DFT results

Task: estimate the HSE result for PdNiInBi [P4mm] (remark: doubtful: it includes the strain energy of another functional's geometry).
Answer: formation energy -0.17 eV/atom

Q: What does r²SCAN give for Sc₆Ag₂Ga₃Sn [I4mm]?
A: The formation energy is -0.52 eV/atom.

Q: What does r²SCAN give for Ca₂Y₂O₄IBr [P4mm]?
A: The formation energy is -3.17 eV/atom.

Task: estimate the GGA-PBEsol result for Pb₂Cd₂S₃Se [P4/mmm].
Answer: formation energy -0.45 eV/atom

Task: estimate the r²SCAN result for V₂Sb [I4/mmm].
Answer: formation energy -0.07 eV/atom

Q: What does WC give for Mg₈TiSi₃O₁₆ [Pm] (remark: doubtful: it includes the strain energy of another functional's geometry)?
A: The formation energy is -3.00 eV/atom.

Task: estimate the GGA-PBEsol result for Sr₂C₃ [Pnnm].
Answer: formation energy -0.04 eV/atom

Q: What does HSE06+D3(BJ) give for tetraarsenic triselenide (As₄Se₃) [R-3m] (remark: doubtful: it includes the strain energy of another functional's geometry)?
A: The formation energy is -0.04 eV/atom.

Task: estimate the RPA@r2SCAN result for VSnO₂ [R-3m] (remark: doubtful: it includes the strain energy of another functional's geometry).
Answer: formation energy -1.78 eV/atom

Task: estimate the GGA-PBEsol result for ZrGeO4 [I41/amd].
Answer: formation energy -2.62 eV/atom

Q: What does r2SCAN+SOC give for tantalum arsenide (TaAs) [Cmcm]?
A: The formation energy is -0.54 eV/atom.

Task: estimate the DFT-LDA result for Sc₂MnRh₃ [P-3m1] (remark: doubtful: it includes the strain energy of another functional's geometry).
Answer: formation energy -0.65 eV/atom

Q: What does r²SCAN give for Hf₂CrSi₆ [C222]?
A: The formation energy is -0.29 eV/atom.

Task: estimate the GGA-PBEsol result for Cd4S3Te [Pm].
Answer: formation energy -0.55 eV/atom

Q: What does AM05 give for TaRh [Pmma] (remark: doubtful: it includes the strain energy of another functional's geometry)?
A: The formation energy is -0.46 eV/atom.

Q: What does r²SCAN give for MgCd₂Cl₆ [C2/m] (remark: doubtful: it includes the strain energy of another functional's geometry)?
A: The formation energy is -1.63 eV/atom.

Task: estimate the HSE result for CdSiAs2 [Amm2] (remark: doubtful: it includes the strain energy of another functional's geometry).
Answer: formation energy -0.04 eV/atom
As measured, CdSiAs2 (I-42d) has a formation enthalpy of -74.5 kJ/mol.

Q: What does r2SCAN+rVV10 give for ordered In₀.₅Al₀.₅S [C2/m]?
A: The formation energy is -1.00 eV/atom.

Q: What does MACE-MPA-0 (machine-learned potential) give for CaAgTe₂ [P4/mmm]?
A: The formation energy is -0.76 eV/atom.

Q: What does HSE give for ordered Mg₀.₂₅Hg₀.₇₅S [C2/m]?
A: The formation energy is -0.40 eV/atom.

Q: What does HSE give for ZnTa₄In₅ [P4/mmm]?
A: The formation energy is 0.17 eV/atom.

Task: estimate the r²SCAN result for La₂ScAlO₆ [P-6m2].
Answer: formation energy -3.19 eV/atom

Q: What does OFR2 give for SnBi₃O₇ [C222₁] (remark: doubtful: it includes the strain energy of another functional's geometry)?
A: The formation energy is -1.32 eV/atom.

Q: What does r²SCAN give for PbFe₂ZrO₆ [R32]?
A: The formation energy is -1.95 eV/atom.

Task: estimate the PBEsol+D3 result for Ag2Te3 [Fdd2] (remark: doubtful: it includes the strain energy of another functional's geometry).
Answer: formation energy 0.10 eV/atom

Q: What does DFT-LDA give for Ni₁₂In₃Sn [P4/mmm] (remark: doubtful: it includes the strain energy of another functional's geometry)?
A: The formation energy is -0.03 eV/atom.

Task: estimate the SCAN+rVV10 result for Ru₅Co₂Ni [R-3m] (remark: doubtful: it includes the strain energy of another functional's geometry).
Answer: formation energy 0.32 eV/atom

Q: What does WC give for LuNbO4 [I41/amd] (remark: doubtful: it includes the strain energy of another functional's geometry)?
A: The formation energy is -3.09 eV/atom.

Q: What does BEEF-vdW give for TcOF₄ [C2/c]?
A: The formation energy is -2.02 eV/atom.

Q: What does GGA-PBEsol give for Li₈WSe₃O₁₆ [P2]?
A: The formation energy is -1.63 eV/atom.

Q: What does DFT-LDA give for Fe₃Ge [Fm-3m] (spins ferromagnetic) (remark: doubtful: it includes the strain energy of another functional's geometry)?
A: The formation energy is -0.13 eV/atom.

Q: What does r²SCAN give for NaLiZrF₆ [P312]?
A: The formation energy is -3.68 eV/atom.